We ran DFT-HSE06 on Sb replacing Bi (SbBi) (5-fold site) in Bi₂Pd₂Sr (P1̄) (1 out of 12) and found that its substitution energy is -0.6 eV.
When Se substituting for S (site 2 of 3) in InGaS3 (P61) (1 in 18) is calculated with PET-OMat-S (machine-learned potential), the substitution energy is 0.1 eV.